[r²SCAN+rVV10] α-cristobalite SiO2(101) with 4.9 single silanols per nm², etch step (*CH2)2(*O)SiF + H2O(g) → (*CH2)2SiF(OH) + *OH (H2O breaking the Si-O back bond; CH2 in place of two of the site's O neighbours), 1.63 nm² cell: ΔE_ZPE, adsorbed reactant to TS = -0.06 eV, ΔE_ZPE of the transition state vs. separated reactants = 0.03 eV, zero-point energy term in the adsorption energy of the pre-reaction complex = 0.09 eV, ZPE(product) − ZPE(separated reactants) = 0.11 eV